Simulation summary

| formula | space group | functional | result | measured |
|---|---|---|---|---|
| BiCGaSc4 | #63 | r²SCAN | Fermi-level density of states 0.10 per eV per atom | - |
| Tl3Ca2UTe6 | C2/m | r2SCAN+rVV10 | net magnetic moment μ 0.00 μ_B/atom | - |
| Br5GeK2Li | #36 | HSE | calculated smallest direct band-gap energy E_g,dir 3.44 eV; calculated E_gap with SO coupling 3.18 eV | - |
| Br12OsSe2 | #12 | r2SCAN+rVV10 | rigidity modulus 5.4 GPa; E 14.1 GPa; ν 0.31; crystallographic density D_x 4.75 g/cm³; bulk modulus 12.2 GPa; universal anisotropy factor A_U 4.4 | - |
| C8H16MnN8O6 | #14 | r2SCAN+rVV10 | Mn local moment 4.24 Bohr magnetons | - |
| Fe5Li6O12 | #5 | r2SCAN+U | μ_0M_s 0.67 T | - |
| As4H10MgO16 | #2 | r2SCAN+rVV10 | O 2p orbital occupancy per atom 5.0; occupied O 2p band centre relative to the VBM -2.53 eV | - |
| Sr2PdCuSb2 | P-6m2 | r2SCAN+rVV10 | reflectivity (450 nm) 41 %; reflectivity (550 nm) 41 %; reflectivity (633 nm) 39 %; reflectivity (650 nm) 37 % | - |
| GeOsS | #31 | r²SCAN | mean Bader charge on germanium atoms 0.55 e; mean Bader charge on osmium atoms 0.09 e; mean Bader charge on sulfur atoms -0.63 e | - |
| α-CrF4 | - | r2SCAN+U+rVV10 | mean-field ordering temperature 56 K; T_CW -51 K; total magnon bandwidth W_mag 15 meV; spin-wave velocity v_sw (maximum) 7.3 km/s; magnon velocity (minimum) 0.43 km/s | CrF4 (amorphous): Curie-Weiss temperature = -70 K |
| TlCdSbCl6 | P312 | r2SCAN+rVV10 shifted to the HSE06 gap | static index of refraction (electronic only) 2.00; electronic part of the relative permittivity (ε_el) 3.98; n(589 nm) 2.08; long-wavelength birefringence 0.007; birefringence at a wavelength of 589 nm 0.006; Abbe number V_d 16 | - |
| C16H14N2O3S | #2 | r2SCAN+rVV10 | C 2p orbital occupancy per atom 2.8; occupied C 2p band centre relative to the VBM -5.20 eV; H 1s orbital occupancy per atom 0.7; occupied H 1s band centre relative to the VBM -6.16 eV; O 2p orbital occupancy per atom 4.5; occupied O 2p band centre relative to the VBM -4.64 eV | - |
| LaScRh2Ga2 | P-3m1 | r²SCAN | volume-normalised absorption cross-section of a small spherical particle in water over 400–700 nm 18 μm²/μm³; volume-normalised absorption cross-section of a small spherical particle in water over 700–1350 nm 5.7 μm²/μm³ | - |
| C12H20Cl2CuN4O12 | #2 | r2SCAN+rVV10 shifted to the HSE06 gap | index of refraction at 589 nm for light polarized 48° from the c-axis 1.55; n(589 nm) at 36° from the b axis 1.68; refractive index at 589 nm for light polarized at 53° to a 1.70 | - |
| Al3Ge | Pm-3m | r²SCAN | rigidity modulus 13.1 GPa; E 37.3 GPa; ν 0.42; crystallographic density D_x 3.86 g/cm³; bulk modulus 81.2 GPa; universal anisotropy factor A_U 4.2 | - |
| Cu2Cr3TaS8 | Pmna | r²SCAN | mean Bader charge on copper atoms 0.61 e; mean Bader charge on chromium atoms 1.40 e; mean Bader charge on tantalum atoms 2.22 e; mean Bader charge on sulfur atoms -0.95 e | - |
| Pd2ScSn2 | #59 | r²SCAN | interband contribution to ε_2 at 0.5 eV 49; interband contribution to ε_2 at 0.75 eV 30; interband contribution to ε_2 at 1 eV 27; interband contribution to ε_2 at 1.25 eV 23; interband contribution to ε_2 at 1.5 eV 21; interband contribution to ε_2 at 2 eV 19 | - |
| HfS3Sc | #11 | r²SCAN | elastic stiffness constant C11 87.9 GPa; elastic stiffness constant C12 31.4 GPa; elastic stiffness constant C13 47.6 GPa; elastic stiffness constant C22 144 GPa; elastic stiffness constant C23 44.4 GPa; elastic stiffness constant C33 132 GPa | - |
| Ba2Br2FTe | #72 | r2SCAN+rVV10 | ΔE_f -2.67 eV/atom | - |
| BaCuSiTe3 | #7 | r2SCAN+rVV10 shifted to the HSE06 gap | static index of refraction (electronic only) 2.83; electronic part of the relative permittivity (ε_el) 7.98; n(589 nm) 3.26; long-wavelength birefringence 0.212; birefringence at a wavelength of 589 nm 0.424; absorption threshold for vertical transitions at α = 1 μm⁻¹ 2.33 eV | - |
| B6IrMg2 | #55 | r²SCAN | interband absorption edge 0.50 eV; α_s (opaque sample) 61 %; fraction of daylight transmitted by a 10-nm-thick film 32 %; spectral width of the hyperbolic regime 0.00 eV; average interband contribution to Im(ε) in the 800–2500 nm range 3.4 | - |
| AuPd6SbSr2 | #12 | r²SCAN | principal EFG component V_zz at the Sr site 1.70 ×10²¹ V/m²; (V_xx − V_yy)/V_zz at the Sr site 0.06; magnitude of e²qQ/h at the Sr site 12.5 MHz; highest ν_NQR(Sr) 2.09 MHz; principal EFG component V_zz at the Sb site -15.4 ×10²¹ V/m²; (V_xx − V_yy)/V_zz at the Sb site 0.29 | - |
| Au3BrCs6I2 | #12 | r2SCAN+rVV10 | principal EFG component V_zz at the I site 1.00 ×10²¹ V/m²; (V_xx − V_yy)/V_zz at the I site 0.01; magnitude of e²qQ/h at the I site 16.7 MHz; highest ν_NQR(I) 5.00 MHz; principal EFG component V_zz at the Br site 1.12 ×10²¹ V/m²; (V_xx − V_yy)/V_zz at the Br site 0.08 | - |
| Li2Rb2S4Zr | #12 | r²SCAN | principal EFG component V_zz at the Rb site -4.01 ×10²¹ V/m²; (V_xx − V_yy)/V_zz at the Rb site 0.16; magnitude of e²qQ/h at the Rb site 12.9 MHz; highest ν_NQR(Rb) 6.50 MHz; principal EFG component V_zz at the Li site -0.047 ×10²¹ V/m²; (V_xx − V_yy)/V_zz at the Li site 0.23 | - |